Relaxed structures from a DFT study of a vacancy of Te next to a vacancy of Te in ZnTe (F-43m)

They can include metastable forms and reference structures, such as a clean host or a free molecule. Learned potentials proposed many of the starting structures, and made any amorphous part.

A periodic cell (Te126Zn128, charge +2), relaxed in r2SCAN:
254
Lattice="-12.2286 12.2286 12.2286 12.2286 -12.2286 12.2286 12.2286 12.2286 -12.2286" pbc="T T T"
Te 10.697 13.752 -10.694
Zn 9.174 12.222 -9.17
Zn 12.235 9.171 -9.148
Te 13.773 7.646 -7.622
Te 10.696 10.694 -7.637
Te 7.649 13.751 -7.639
Zn 12.235 6.107 -6.107
Zn 9.172 9.152 -6.12
Zn 6.141 12.208 -6.122
Zn 12.216 12.223 -6.109
Zn 18.311 6.116 -6.047
Zn 15.287 9.14 -6.047
Te 13.805 4.634 -4.572
Te 4.604 7.622 -4.575
Te 10.699 7.634 -4.586
Te 7.649 10.684 -4.585
Te 13.74 10.692 -4.579
Te 4.623 13.751 -4.58
Te 10.697 13.755 -4.582
Zn 12.258 3.087 -3.068
Zn 3.052 6.11 -3.054
Zn 9.167 6.113 -3.062
Zn 15.364 6.193 -3.058
Zn 6.121 9.169 -3.051
Zn 3.117 12.246 -3.055
Zn 9.173 12.222 -3.059
Zn 12.216 9.159 -3.049
Zn 6.14 15.299 -3.042
Zn 3.096 18.382 -3.047
Te 1.527 1.524 -1.525
Te 13.762 1.534 -1.534
Te 19.87 1.527 -1.526
Te 4.583 4.584 -1.527
Te 10.705 4.59 -1.534
Te 16.817 4.593 -1.528
Te 1.522 7.635 -1.52
Te 7.643 7.638 -1.524
Te 13.764 7.646 -1.528
Te 4.589 10.694 -1.516
Te 10.698 10.699 -1.526
Te 1.534 13.703 -1.495
Te 7.646 13.75 -1.525
Te 4.58 16.809 -1.525
Zn 24.448 0.005 0
Zn 21.394 3.049 0.011
Zn 3.043 3.065 -0.007
Zn 9.157 3.074 -0.031
Zn 15.287 3.061 -0.011
Zn -0.01 6.11 0.016
Zn 6.099 6.124 -0.006
Zn 12.232 6.116 -0.011
Zn 18.337 6.104 0.019
Zn 3.041 9.172 0.008
Zn 9.164 9.179 -0.004
Zn 15.275 9.166 0.019
Zn 6.119 12.232 0.01
Zn 12.221 12.223 0.011
Zn 3.076 15.281 0.034
Zn 9.176 15.277 0
Zn -0.005 18.362 0.034
Te 13.762 -1.527 1.527
Te 19.868 -1.531 1.534
Te 4.576 1.523 1.523
Te 10.701 1.53 1.495
Te 16.827 1.538 1.518
Te 1.526 4.581 1.535
Te 7.644 4.591 1.527
Te 13.759 4.588 1.531
Te 19.874 4.581 1.54
Te -1.525 7.644 1.537
Te 4.576 7.644 1.53
Te 16.808 7.637 1.541
Te 10.709 7.656 1.518
Te 1.49 10.706 1.498
Te 7.64 10.697 1.534
Te 13.752 10.703 1.54
Te 4.591 13.755 1.546
Te 10.694 13.755 1.535
Te 1.527 16.813 1.534
Te 7.633 16.802 1.522
Te -1.531 19.877 1.546
Te 4.582 19.869 1.531
Te 1.516 22.919 1.522
Zn 3.019 0.006 3.034
Zn 9.171 0 2.957
Zn 15.332 -0.01 3.024
Zn 12.217 3.046 3.003
Zn 6.074 3.087 3.016
Zn 9.161 6.161 3.024
Zn 3.027 12.227 3.043
Zn -0.012 3.059 3.058
Zn 18.357 3.052 3.063
Zn -3.059 6.117 3.06
Zn 3.044 6.12 3.055
Zn 15.288 6.117 3.066
Zn -0.004 9.173 3.06
Zn 6.099 9.179 3.054
Zn 12.223 9.186 3.063
Zn 9.164 12.231 3.059
Zn -0.007 15.279 3.058
Zn 6.113 15.293 3.08
Zn 3.056 18.342 3.073
Te 13.755 -4.593 4.596
Te 4.556 -1.567 4.563
Te 10.673 -1.517 4.573
Te 16.817 -1.538 4.588
Te 1.518 1.524 4.588
Te 7.654 1.502 4.573
Te 13.79 1.564 4.564
Te -1.532 4.586 4.588
Te 4.578 4.583 4.596
Te 10.735 4.618 4.564
Te 16.822 4.587 4.588
Te -4.585 7.649 4.583
Te 1.526 7.644 4.587
Te 7.633 7.646 4.588
Te 13.758 7.651 4.588
Te -1.531 10.702 4.587
Te 4.567 10.704 4.574
Te 10.693 10.706 4.589
Te -4.585 13.756 4.587
Te 1.525 13.763 4.586
Te 7.637 13.754 4.592
Te -1.524 16.811 4.586
Te 4.589 16.831 4.606
Zn 9.48 -3.436 5.848
Zn 12.647 -0.376 5.787
Zn 5.736 0.309 5.848
Zn 8.795 3.476 5.787
Zn 15.328 -3.101 6.116
Zn 15.357 3.048 6.136
Zn -3.054 3.056 6.116
Zn 3.006 3.083 6.114
Zn -6.1 6.122 6.115
Zn -0.013 6.123 6.109
Zn 6.07 6.157 6.116
Zn 12.219 6.185 6.136
Zn -3.057 9.174 6.113
Zn 3.042 9.183 6.109
Zn 9.15 9.198 6.107
Zn -6.112 12.229 6.113
Zn -0.006 12.233 6.112
Zn 6.094 12.229 6.109
Zn -3.053 15.28 6.112
Zn 3.05 15.293 6.121
Zn 9.166 15.273 6.12
Zn -6.103 18.328 6.109
Te -4.581 4.588 7.643
Te 13.786 4.615 7.608
Te -1.533 7.645 7.643
Te -7.628 7.658 7.638
Te 10.693 7.681 7.649
Te -4.576 10.71 7.642
Te 1.522 10.705 7.641
Te 7.627 10.707 7.644
Te -7.641 13.753 7.643
Te -1.509 13.777 7.646
Te 4.576 13.756 7.642
Te 10.698 13.754 7.647
Te -4.581 16.808 7.641
Te 7.634 16.798 7.649
Te 10.721 -4.661 7.707
Te 4.727 -4.444 7.707
Te 13.797 -1.587 7.712
Te 4.51 1.55 7.707
Te 1.507 4.598 7.652
Te 7.584 4.626 7.712
Te 4.565 7.661 7.654
Zn 6.373 -2.798 9.134
Zn 12.222 -9.18 9.179
Zn 9.107 -6.16 9.237
Zn 3.011 -0.064 9.237
Zn -0.009 3.051 9.179
Zn -3.051 6.113 9.169
Zn 3.053 6.11 9.175
Zn 9.188 6.175 9.174
Zn -6.099 9.187 9.17
Zn 0.006 9.165 9.161
Zn 6.111 9.178 9.177
Zn 12.241 9.197 9.187
Zn -3.044 12.243 9.158
Zn 3.056 12.224 9.167
Zn 9.164 12.23 9.17
Zn -6.121 15.292 9.161
Zn 6.101 15.273 9.18
Zn 12.173 -3.066 9.252
Zn 8.096 -1.075 9.259
Zn 6.105 3.002 9.253
Zn 12.596 3.425 9.547
Te 10.568 -1.488 10.574
Te 7.684 1.397 10.574
Te 10.702 -7.656 10.715
Te 7.624 -4.596 10.727
Te 4.575 -1.547 10.727
Te 1.516 1.531 10.715
Te -1.534 4.584 10.704
Te 4.578 4.579 10.709
Te 10.645 4.591 10.734
Te -4.589 7.639 10.696
Te 1.526 7.641 10.702
Te 7.636 7.646 10.713
Te 13.751 7.638 10.703
Te -7.648 10.697 10.696
Te -1.525 10.699 10.688
Te 4.581 10.701 10.705
Te 10.692 10.704 10.704
Te -4.587 13.761 10.688
Zn 9.2 -3.073 12.213
Zn 12.107 -0.054 12.204
Zn 6.098 0.029 12.213
Zn 9.117 2.936 12.204
Zn 3.053 3.048 12.245
Zn -6.113 6.114 12.228
Zn 0.008 6.101 12.222
Zn 6.114 6.098 12.237
Zn -9.172 9.173 12.228
Zn -3.042 9.158 12.199
Zn 3.067 9.157 12.223
Zn 9.174 9.176 12.238
Zn -6.128 12.244 12.199
Zn 0.017 12.214 12.197
Zn 6.122 12.222 12.224
Te 7.638 -1.533 13.731
Te 7.649 4.547 13.727
Te -4.588 10.699 13.722
Te 4.586 1.533 13.766
Te 10.682 1.511 13.763
Te 1.523 4.584 13.763
Te -1.535 7.634 13.752
Te 4.587 7.634 13.759
Zn 0.029 9.131 15.245
Zn -6.103 9.183 15.24
Zn 6.12 -3.051 15.275
Zn 3.06 -0.001 15.289
Zn 9.145 -0.026 15.287
Zn 0.001 3.046 15.286
Zn 6.115 3.053 15.289
Zn -3.052 6.077 15.263
Zn 3.062 6.102 15.283
Zn 9.169 6.084 15.272
Zn 6.122 9.157 15.283
Te 4.591 -1.528 16.812
Te 1.528 1.525 16.816
Te -1.534 4.575 16.817
Te 4.587 4.583 16.816
Te -4.624 7.613 16.791
Te 7.646 7.624 16.803
Zn 3.064 -3.043 18.344
Zn -0.002 0.004 18.345
Zn 3.065 3.044 18.338
Zn 0.025 6.063 18.343
Te 1.53 -1.524 19.871
Te 1.54 4.564 19.881
Zn 3.056 0.006 21.398

A periodic cell (Te126Zn128), relaxed in r2SCAN:
254
Lattice="-12.2286 12.2286 12.2286 12.2286 -12.2286 12.2286 12.2286 12.2286 -12.2286" pbc="T T T"
Zn 12.242 9.165 -9.151
Te 13.75 7.617 -7.609
Te 7.644 7.658 -7.641
Te 10.696 10.709 -7.649
Zn 6.109 6.141 -6.104
Zn 9.176 9.186 -6.109
Zn 9.135 15.28 -6.149
Zn 12.266 6.089 -5.997
Te 4.582 7.662 -4.582
Te 10.714 7.668 -4.571
Te 7.635 10.709 -4.588
Te 4.583 13.758 -4.583
Te 10.677 13.758 -4.608
Te 7.637 16.805 -4.587
Te 13.724 4.49 -4.461
Te 7.645 4.618 -4.539
Zn 15.303 6.112 -3.093
Zn 3.069 18.352 -3.055
Zn 18.348 3.1 -3.021
Zn 3.071 6.11 -3.049
Zn 9.288 6.089 -3.019
Zn 6.134 9.165 -3.043
Zn 12.251 9.185 -3.033
Zn 3.063 12.227 -3.048
Zn 9.159 12.239 -3.05
Zn 6.11 15.285 -3.048
Zn 13.254 3.178 -2.031
Te 10.823 4.49 -1.561
Te 1.536 1.528 -1.523
Te 4.618 4.573 -1.541
Te 16.816 4.613 -1.52
Te 1.538 7.644 -1.518
Te 7.676 7.617 -1.535
Te 13.759 7.631 -1.526
Te 4.587 10.694 -1.516
Te 10.693 10.711 -1.526
Te 7.614 13.748 -1.504
Te 1.533 13.757 -1.52
Te 4.58 16.812 -1.516
Te 1.538 19.872 -1.518
Zn 14.975 3.016 -0.31
Zn 9.162 3.05 -0.109
Zn 0.008 -0.002 0.006
Zn 18.318 0.06 0.014
Zn 3.08 3.058 -0.004
Zn 0.001 6.123 0.013
Zn 6.127 6.111 0.001
Zn 12.192 6.112 0.018
Zn 3.049 9.185 0.026
Zn 9.156 9.185 0.003
Zn 15.278 9.166 -0.006
Zn 0.003 12.228 0.011
Zn 6.063 12.242 0.048
Zn 3.052 15.287 0.024
Zn 9.155 15.28 0.007
Zn 0.007 18.338 0.015
Te 16.649 1.595 1.364
Te 19.848 -1.505 1.516
Te -1.527 1.529 1.527
Te 4.659 1.515 1.454
Te 10.691 1.573 1.537
Te 1.54 4.583 1.524
Te 7.669 4.565 1.493
Te 13.765 4.613 1.531
Te 19.858 4.575 1.513
Te -1.53 7.649 1.546
Te 4.589 7.643 1.53
Te 10.686 7.665 1.532
Te 7.623 10.708 1.54
Te -1.523 13.759 1.539
Te 10.695 13.758 1.535
Te 7.626 16.808 1.538
Te -1.526 19.89 1.526
Te 1.516 10.712 1.563
Te 4.51 13.743 1.602
Te 1.515 16.801 1.561
Zn 3.105 0.014 3.007
Zn 15.299 0.06 3.033
Zn 18.245 3.049 2.961
Zn 6.125 3.057 3.024
Zn 9.164 6.114 3.038
Zn 18.34 -3.041 3.055
Zn 9.167 0.005 3.06
Zn 21.388 0.011 3.053
Zn 0.009 3.057 3.053
Zn 12.264 3.1 3.063
Zn 3.057 6.118 3.06
Zn 15.281 6.127 3.06
Zn -0.023 9.199 3.096
Zn 6.088 9.187 3.072
Zn 12.226 9.179 3.06
Zn -3.013 12.184 3.054
Zn 9.165 12.229 3.062
Zn 0.042 15.218 3.108
Zn 6.08 15.286 3.069
Zn 3.057 18.34 3.07
Zn -3.048 18.37 3.053
Zn 2.911 12.28 3.201
Te 19.814 1.543 4.529
Te 13.762 -4.596 4.594
Te 4.597 -1.521 4.567
Te 10.699 -1.532 4.582
Te 16.801 -1.505 4.563
Te 1.552 1.52 4.558
Te 7.643 1.535 4.582
Te 13.749 1.531 4.588
Te -1.53 4.577 4.581
Te 4.594 4.579 4.57
Te 10.694 4.595 4.583
Te 16.798 4.575 4.574
Te 1.516 7.64 4.59
Te 7.632 7.644 4.579
Te 13.754 7.654 4.592
Te 4.549 10.72 4.608
Te 10.696 10.705 4.593
Te 7.638 13.764 4.587
Te -1.483 16.847 4.589
Te 4.549 16.793 4.613
Te -1.53 10.725 4.65
Te 1.302 13.679 4.816
Zn -3.365 15.587 5.807
Zn 12.226 -6.122 6.124
Zn 9.165 -3.064 6.112
Zn 3.059 -3.044 6.1
Zn 15.283 -3.038 6.106
Zn 0.007 0.01 6.103
Zn 6.118 0 6.109
Zn 12.224 -0.002 6.117
Zn 18.338 0.011 6.103
Zn 3.063 3.051 6.098
Zn 9.172 3.064 6.112
Zn 15.281 3.058 6.117
Zn -0.016 6.114 6.123
Zn 6.104 6.119 6.107
Zn 12.229 6.118 6.113
Zn 18.332 6.094 6.109
Zn -3.101 9.161 6.072
Zn 3.004 9.196 6.123
Zn 9.168 9.165 6.109
Zn 6.116 12.234 6.11
Zn 2.947 15.279 6.107
Zn 6.095 18.343 6.108
Zn -6.118 12.184 6.159
Zn -0.692 12.383 6.708
Te 7.639 -7.634 7.638
Te 4.588 -4.564 7.63
Te 10.702 -4.584 7.644
Te 1.531 -1.518 7.637
Te 7.649 -1.523 7.64
Te 13.756 -1.525 7.646
Te 4.591 1.53 7.638
Te 10.702 1.535 7.643
Te 1.526 4.571 7.631
Te 7.639 4.593 7.641
Te 13.76 4.593 7.646
Te -7.626 7.649 7.642
Te 10.7 7.645 7.646
Te -1.532 7.656 7.64
Te 4.562 7.651 7.636
Te -4.522 10.725 7.642
Te 1.414 10.737 7.63
Te 7.638 10.697 7.643
Te -7.633 13.759 7.649
Te 4.593 13.802 7.635
Te 13.762 -7.643 7.652
Zn -2.463 12.383 8.478
Zn 3.346 11.9 8.847
Zn -6.077 9.199 9.15
Zn 12.231 -9.172 9.183
Zn 9.169 -6.11 9.173
Zn 12.235 -3.062 9.178
Zn 6.117 -3.05 9.17
Zn 3.061 0.003 9.168
Zn 9.182 -0.002 9.173
Zn -0.015 3.049 9.157
Zn 6.126 3.048 9.169
Zn 12.239 3.057 9.174
Zn -3.049 6.114 9.156
Zn 3.071 6.08 9.156
Zn 9.181 6.107 9.17
Zn 0.041 9.129 9.214
Zn 6.13 9.139 9.161
Zn 12.234 9.166 9.179
Zn -9.162 12.228 9.175
Zn 9.173 12.227 9.168
Zn -6.064 15.218 9.214
Te -4.356 13.679 10.475
Te -1.543 10.737 10.586
Te 10.702 -7.635 10.704
Te 7.648 -4.575 10.698
Te 4.584 -1.526 10.7
Te 10.709 -1.529 10.704
Te 1.519 1.527 10.692
Te 7.652 1.526 10.704
Te -1.542 4.571 10.698
Te 4.596 4.572 10.703
Te 10.708 4.586 10.705
Te -4.582 7.64 10.689
Te 1.535 7.578 10.707
Te 7.65 7.633 10.706
Te -7.61 10.712 10.688
Te 4.601 10.668 10.73
Te 10.703 10.704 10.7
Te 7.644 13.759 10.693
Zn -5.972 12.281 12.083
Zn 9.174 -9.171 12.225
Zn 6.116 -6.102 12.225
Zn 9.178 -3.058 12.232
Zn -0.005 0.003 12.234
Zn 6.12 -0.006 12.228
Zn 3.049 3.05 12.221
Zn 9.182 3.053 12.234
Zn -6.113 6.118 12.229
Zn -0.017 6.08 12.244
Zn 6.119 6.104 12.232
Zn 3.039 9.109 12.212
Zn -9.147 9.185 12.222
Zn -3.05 9.196 12.176
Zn 9.162 9.191 12.227
Zn -0.326 11.9 12.519
Te -1.536 7.651 13.734
Te -4.565 10.72 13.722
Te 4.584 -4.579 13.756
Te 1.527 -1.526 13.757
Te 7.644 -1.531 13.76
Te 4.579 1.523 13.752
Te 1.53 4.572 13.769
Te 7.654 4.585 13.769
Te -7.642 7.643 13.762
Te 4.591 7.636 13.764
Te -10.688 10.694 13.76
Te 1.558 10.668 13.773
Zn 9.165 -6.134 15.275
Zn 6.114 -3.064 15.286
Zn 3.055 -0.006 15.292
Zn -0.003 3.048 15.298
Zn 6.099 3.055 15.271
Zn -3.065 6.119 15.276
Zn 3.06 6.104 15.291
Zn -0.011 9.138 15.303
Zn -6.1 9.187 15.261
Te 7.625 -4.621 16.798
Te 4.588 -1.531 16.817
Te 1.532 1.526 16.825
Te 7.621 1.481 16.793
Te -1.531 4.593 16.811
Te 4.597 4.585 16.827
Te -4.593 7.644 16.804
Zn -3.06 3.064 18.344
Zn 3.06 -3.058 18.35
Zn 0 -0.002 18.354
Zn 3.061 3.053 18.355
Te 1.531 -1.529 19.881
Te -1.53 1.535 19.874
